First-principles data

Calculations on single Ni adatom on a free-standing h-BN monolayer containing a divacancy (relaxed adsorbed position, 70 atoms per periodic cell of the sheet) with r²SCAN+rVV10 yield an ε_HOMO relative to E_vac on the atom's side of -5.51 eV and a LUMO energy relative to the vacuum level on the atom's side of -4.28 eV.

Calculations on isolated Pd atom on substrate-free single-layer h-BN with a 21.8° misorientation tilt boundary of pentagons and heptagons having homonuclear B-B bonds (where the adatom comes to rest from above, 2D periodic sheet model with 96 atoms) with HSE06+rVV10 on r²SCAN+rVV10 geometries (remark: the cell has a second, opposite boundary) yield an ε_HOMO relative to E_vac on the atom's side of -5.17 eV and a LUMO energy relative to the vacuum level on the atom's side of -2.34 eV.

With HSE06+rVV10 on r²SCAN+rVV10 geometries, we obtain for Sn/1T-PtSe2 monolayer with one upper-face Se monovacancy (one Sn atom, no substrate) (where the adatom comes to rest from above, 2D periodic sheet model with 47 atoms) an ε_HOMO relative to E_vac on the atom's side of -5.76 eV and a LUMO energy relative to the vacuum level on the atom's side of -4.92 eV.

With r²SCAN+rVV10, we obtain for one manganese atom on an unsupported, defect-free monolayer of 1H-MoTe2 (relaxed adsorbed position, 63 atoms per periodic cell of the sheet) an ε_HOMO relative to E_vac on the atom's side of -3.95 eV and a LUMO energy relative to the vacuum level on the atom's side of -3.79 eV.

Calculations on one In atom on free-standing monolayer 1T-PtS2 with two S vacancies, one in each face and as close as they can be (where it lands, in a periodic sheet of 46 atoms) with HSE06+rVV10 on r²SCAN+rVV10 geometries yield an ε_HOMO relative to E_vac on the atom's side of -5.97 eV and a LUMO energy relative to the vacuum level on the atom's side of -4.73 eV.

Calculations on lone Sn adatom on a suspended h-BN sheet, one layer thick, with a tetravacancy of one N and its three neighbours, its 6 edge atoms each saturated with one H (relaxed adsorbed position, 74 atoms per periodic cell of the sheet) with r²SCAN+rVV10 yield an ε_HOMO relative to E_vac on the atom's side of -4.15 eV and a LUMO energy relative to the vacuum level on the atom's side of -2.35 eV.

Calculations on one palladium atom on an unsupported, defect-free monolayer of 1H-WSe2 (relaxed adsorbed position, 81 atoms per periodic cell of the sheet) with r²SCAN+rVV10 yield an ε_HOMO relative to E_vac on the atom's side of -5.22 eV and a LUMO energy relative to the vacuum level on the atom's side of -3.55 eV.

Calculations on one Li atom on free-standing monolayer 1H-MoSe2 with a vacancy of one Mo and three of its Se neighbours (cut from the upper face) (where it lands from above, in a periodic sheet of 77 atoms) with r²SCAN+rVV10 yield an ε_HOMO relative to E_vac on the atom's side of -5.06 eV and a LUMO energy relative to the vacuum level on the atom's side of -4.70 eV.